* BiCa₂H (space group P4/nmm): r2SCAN me* (∥ ab) 0.56 mₑ, me*[001] 0.40 mₑ
* Np₃YCs₄S₈ (space group R3̄m): r²SCAN+rVV10 me* (∥ ab) 0.39 mₑ, me*[001] 0.64 mₑ
* Ta₂Co₂O₇ (space group C2/m): r²SCAN+U effective mass of electrons at an angle of 17° to [101̄] 1.7 mₑ, effective mass of electrons at an angle of 4° to [101] 1.9 mₑ
* MgNa₃K₃Br₈ (space group R3̄m): r²SCAN+rVV10 me* (∥ ab) 0.39 mₑ, me*[001] 0.37 mₑ
* AuBaF₄ (space group I4/mcm): r2SCAN me* (∥ ab) 25 mₑ
* CsAs₂S₄ (space group P1̄): r²SCAN+rVV10 effective electron mass along a direction 7° from [010] 0.42 mₑ, electron mass 10° off the c-axis 1.9 mₑ, electron effective mass m* along a direction tilted 5° from the reciprocal axis a* 2.4 mₑ
* V₂Ta₂GaSe₈ (space group Imm2): r2SCAN electron effective mass along b 0.62 mₑ, me*[100] 1.6 mₑ, me*[001] 5.3 mₑ
* Al₂MgB₂₈ (space group Cm): r2SCAN electron effective mass along b 0.42 mₑ, electron m* at 3° relative to the a–b plane normal 0.85 mₑ, effective mass of electrons at an angle of 3° to the crystallographic a axis 5.0 mₑ
* ZnMgCs₂As₂ (space group Ibam): r²SCAN+rVV10 me*[100] 0.25 mₑ, me*[001] 0.26 mₑ, electron effective mass along b 1.1 mₑ
* PaLi₃I₇ (space group Cm): r²SCAN+rVV10 electron m* at 5° relative to the a–b plane normal 8.6 mₑ, electron effective mass along b 25 mₑ
* K2NiSb2 (space group Cmcm): r²SCAN+rVV10 me*[100] 0.074 mₑ, me*[001] 0.88 mₑ, electron effective mass along b 25 mₑ
* AuKI₆ (space group P1̄): r²SCAN+rVV10 effective mass of electrons at an angle of 11° to [11̄0] 0.41 mₑ, electron mass 16° off the c-axis 0.78 mₑ, effective mass of electrons at an angle of 23° to [111] 7.2 mₑ
* C₁₁H₉BrN₂O₂ (space group P1̄): r²SCAN+rVV10 effective mass of electrons at an angle of 4° to [11̄1] 2.1 mₑ, effective mass of electrons at an angle of 25° to the crystallographic a axis 7.4 mₑ, effective mass of electrons at an angle of 10° to [11̄1̄] 34 mₑ
* In2Te3 (space group Cc): r²SCAN+rVV10 out-of-plane (⊥ ab) electron effective mass m* 0.12 mₑ, me*[100] 0.15 mₑ, electron effective mass along b 0.17 mₑ; vs expt.: In2Te3 (α, cubic, F-43m): electron mass 0.7 m_e
* C₅H₄CuN₃O (space group Pnma): r²SCAN+rVV10 me*[001] 3.0 mₑ, me*[100] 7.1 mₑ, electron effective mass along b 23 mₑ
* K₃MnCO₇P (space group P2₁/m): r²SCAN+U electron effective mass along b 0.51 mₑ, effective mass of electrons at an angle of 17° to the crystallographic a axis 0.58 mₑ, electron m* at 17° relative to the a–b plane normal 0.62 mₑ
* Rb₂Ga₂O₉P₂ (space group P1̄): r2SCAN effective electron mass along a direction 4° from [010] 0.46 mₑ, electron effective mass m* along a direction tilted 16° from the reciprocal axis a* 0.52 mₑ, electron m* at 7° relative to the a–b plane normal 0.61 mₑ
* In5GaS7 (space group P21/m): r2SCAN electron effective mass along b 0.29 mₑ, electron effective mass along [101̄] 0.36 mₑ, electron effective mass m* along a direction tilted 26° from the reciprocal axis a* 0.61 mₑ
* ScCuCaTeS₂ (space group Cmcm): r2SCAN me*[100] 0.43 mₑ, me*[001] 1.6 mₑ, electron effective mass along b 4.4 mₑ
* CuK₂F₅ (space group P4/mmm): r2SCAN me*[001] 0.97 mₑ
* C₆H₈ClN₃O₅ (space group P1̄): r²SCAN+rVV10 effective mass of electrons at an angle of 13° to [110] 5.4 mₑ, effective mass of electrons at an angle of 19° to [11̄0] 7.1 mₑ
* InSr₁₁P₉ (space group Iba2): r²SCAN+rVV10 electron effective mass along b 1.1 mₑ, me*[001] 1.5 mₑ, me*[100] 15 mₑ
* Te₄O₉ (space group R3̄): r²SCAN+rVV10 me* (∥ ab) 0.90 mₑ, me*[001] 2.1 mₑ
* Mg₂SrRb₃Cl₉ (space group P3̄m1): r²SCAN+rVV10 me* (∥ ab) 0.40 mₑ, me*[001] 0.39 mₑ